ordered In$_{0.125}$Al$_{0.875}$N (space group No. 8), Gd$_\text{In}$, ordered alloy, Δμ_Gd = -3.45 eV and Δμ_In = 0 eV relative to the elemental phases by r2SCAN with HSE06 band edges + a polaron self-interaction correction (remark: the guest's 4f shell is frozen; not checked against measurements) → formation energy E$_{f}$ of the defect with charge +1 for a Fermi level at the top of the valence band 1.25 eV
nitrogen vacancy (V_N) in the vicinity of the SiO$_{2}$/GaN(1$\bar{1}$00) interface, 0.5 Å into the GaN from interface 1, total charge +1, reaction: the N vacancy + H2 → 2 H on its cations by HISS (remark: one path at one site in one model; may include a change elsewhere in the stack; the reactants have a lower arrangement; the start differs between HSE06 and r2SCAN; not checked against measurements) → forward barrier height 0.39 eV, reaction energy -1.34 eV
α-cristobalite SiO$_{2}$(101) with single silanols (one OH per surface Si) at 4.9 per nm², reaction O-H* + SiPh(OMe)3 → O-Si(OMe)3* + C6H6 (first ligand exchange), 1.63 nm² supercell by HSE06-D3(BJ)//r2SCAN+rVV10 (remark: not checked against measurements) → ΔE$_{ads}$ before reaction (negative if bound) -1.19 eV, overall reaction energy, from separated reactants to separated products -2.03 eV, reaction energy excluding product desorption (separated reactants to adsorbed products) -2.26 eV, desorption energy E$_{des}$ (gaseous product) 0.24 eV
Ru (space group P63/mmc), dissolved Ni by optB86b-vdW on r2SCAN geometries (remark: the same calculation in r2SCAN missed its lab check on differences between solutes) → Q$_{vac}$ (equilibrium, from the most stable site) 4.81 eV
non-crystalline HfO$_{2}$ with 6.7 surface OH groups per square nanometer, H2O adsorbed on a full inhibitor layer of chlorotrimethylsilane (bound by SiMe3Cl + H* → SiC3H9* + HCl; 2.5 per nm²), surface cell area 1.19 nm² by transition-state theory on optB88-vdW//r2SCAN+rVV10 (remark: r2SCAN+rVV10 missed its lab check on layers' densities and losses; one patch of a glass that a learned potential made) → Arrhenius E$_{a}$ for molecular desorption at 250 °C 0.84 eV, log10(k$_{des}$/s⁻¹) for molecular desorption at 150 °C 6.5, log10(k$_{des}$/s⁻¹) for molecular desorption at 250 °C 8.4, log10(k$_{des}$/s⁻¹) for molecular desorption at 350 °C 9.7, log10(k$_{des}$/s⁻¹) for molecular desorption at 450 °C 10.6
gas-phase reaction IrF3 + H2 → IrHF2 + HF by ωB97M(2)//PBE0-D3(BJ) (remark: not checked against measurements; oxidative addition wasn't searched) → one-step barrier height in enthalpy at 298 K with respect to the free reactants 12.1 kJ/mol
pristine surface of amorphous Al$_{2}$O$_{3}$, surface Al atom (bonded to 3 O, and to Cl of the adsorbate; 0.2 Å below the adsorbate-free surface's top heavy atom) beside intact adsorbed HfCl4, surface coverage 0.90 nm⁻² by PBEsol ΔSCF on r2SCAN+rVV10 geometries (remark: its lab check passed, but had no case like this; one small patch, and a learned potential made the glass; at best metastable, as a reacted form is lower) → aluminum 2p3/2 core-electron binding energy shift (ΔCEBE) from the same level in the substrate 0.07 eV
gas-phase reaction Ti(C5Me5)(OMe)3 + NH3 → Ti(NH2)(OMe)3 + C5Me5H by transition-state theory on ωB97M-V//PBE0-D3(BJ) (remark: not checked against measurements; the barrier from the reactants' complex may be much higher) → log10 of the effective first-order rate constant in s⁻¹ for 100 Pa of coreactant at 200 °C -15.6, log10 of the effective first-order rate constant in s⁻¹ for 100 Pa of coreactant at 300 °C -12.4, log10 of the effective first-order rate constant in s⁻¹ for 100 Pa of coreactant at 400 °C -10.2
Al adatom on suspended graphene with a double vacancy in which 4 of the edge carbons are substituted by O by r2SCAN+rVV10 (remark: not checked against measurements; a trap on the path costs more to leave) → out-of-plane migration barrier through the layer from the landing site 1.11 eV
OH/H-terminated Si(100)-(2×1) (one of each per dimer, all OH on the same side of the dimer row), reaction O-H* + SiMe3(NMe2) → O-SiMe3* + HNMe2 (SiMe3(NMe2) = (dimethylamino)trimethylsilane), 1.18 nm² surface unit cell, gas-phase pressure of 10 Pa by transition-state theory on r2SCAN+rVV10 (remark: not checked against measurements) → E$_{A}$ (Arrhenius) for volatile product desorption at 250 °C 0.22 eV, log10 of the frequency factor for desorption of the gaseous product in s⁻¹ at 250 °C 15.0, log10 of the rate coefficient for desorption of the gaseous product in s⁻¹ at 250 °C 13.0
gas-phase reaction SeH(NEt2) → Se + HNEt2 by PBE0-D3(BJ) (remark: not checked against measurements) → reaction enthalpy at 298 K 128.1 kJ/mol, ΔS$_{rxn}$ at 298 K and 1 bar 132 J/(mol K)
amorphous 2:2:1 indium-gallium-zinc oxide, O atom (neighbours Ga at 1.88 Å (which has 4 O), Zn at 1.96 Å (4 O), In at 2.06 Å (6 O)), defect-free, melt-quenched sample 4, broadened by 1 eV, energy scale aligned to the experimental peak of ZnO by r2SCAN with half a core hole (remark: not checked against measurements; a learned potential made the glass) → oxygen K-edge photoabsorption cross section at peak 1 of 3 0.99 Mb, σ$_{peak}$ (O K-edge, 2nd of 3 peaks) 0.87 Mb, O K-edge XAS peak height (absolute cross section, 3rd of 3 peaks) 0.44 Mb
wurtzite-type AlN with calcium substituted on 25% and germanium on 25% of the cation sites, fully relaxed, single Al$_{24}$Ca$_{12}$Ge$_{12}$N$_{48}$ SQS, single domain by HSE (remark: the same calculation in r2SCAN+rVV10 missed its lab check) → d$_{33}$ 8.0 pm/V, d$_{31}$ -3.5 pm/V, d$_{15}$ -3.4 pm/V, clamped-film piezoelectric coefficient d33,f along c 5.21 pm/V
adsorbate-free Ta(110), surface Ta atom (bonded to H and 10 Ta, and to S of the adsorbate; 0.1 Å above the adsorbate-free surface's top heavy atom) beside reacted EtSH (split into C2H5S (on Ta) and H (on Ta)), surface coverage 0.81 nm⁻² by PBEsol ΔSCF on r2SCAN+rVV10 geometries (remark: its lab check passed, but had no case like this; other products may be lower) → Ta 4f7/2 XPS peak position on a Fermi-referenced binding-energy scale calibrated with one measured line 22.18 eV, tantalum 4f7/2 core-electron binding energy shift (ΔCEBE) from the same level in the substrate 0.61 eV
addition channel of the gas-phase MoOF$_{4}$ + CH$_{3}$OH reaction leading to Mo(CH$_{3}$O)(OH)F$_{4}$ by ωB97X-D3(BJ) → Hirshfeld (stockholder) charge of molybdenum in the product 1.07 e
the gas-phase reaction PH2I → PH + HI by r2SCAN-D4//PBE0-D3(BJ) (remark: not checked against measurements; the products need a change of spin) → ΔH‡_298K for a single step 258.4 kJ/mol